| formula | symmetry | system | theory | remark | result |
|---|---|---|---|---|---|
| aqueous cleavage of the Ge-Ge bond of Ge(GeH3)(OH)2-GeH3 (a cluster model of germanium) by HF with H3O⁺ | - | associative reaction path, 1 M etchant as a preformed complex, 3 added explicit waters | LC-ωPBE-D3(BJ)/SMD//B3LYP-D4 | this method missed its lab check; the change with temperature is unreliable; ωB97M-V's barriers for Ge and SiGe are far above those from measured etch rates | log10 of the Eyring rate per bond in s⁻¹ (80 °C, 1 mol/L of preassociated etchant) -13.1 |
| loss of one N atom from adsorbed CH2N to the surface, forming CH2* and N*, on Al-terminated Al3Ta(110) | - | - | RPBE//rev-vdW-DF2 | not checked against measurements | reaction energy (each species adsorbed separately) -0.21 eV |
| NiAl | Pm-3m, no. 221 | vacancy-mediated migration of Ag, replacing nickel, paired with a vacancy on the Ni sublattice, rich limits from elemental solids or vacancy formation energy falling to zero, secondary compounds ignored | optB86b-vdW on r2SCAN geometries | the same calculation in r2SCAN missed its lab check; an upper bound; diffusion in real samples may be far faster | activation energy of diffusion with equilibrium vacancies (Ni-rich) 3.47 eV; activation energy of diffusion with equilibrium vacancies (Al-rich) 2.41 eV |
| D019 Al3Y(0001) with one adsorbed F atom per cell | - | 137 Å² surface cell | r2SCAN + Boltzmann transport | this method missed its lab check on pure metals; includes a change of the whole surface's reconstruction | diffuseness 1 - p of electron scattering (share of drift momentum lost, 0 if specular) 0.674; added resistivity times thickness per surface of a thick film 40.40 μΩ cm nm; diffuse-scattering cross-section per defect 47.2 Å²; rise in resistivity times thickness over the clean surface's, scaled to one defect per nm² 28.29 μΩ cm nm |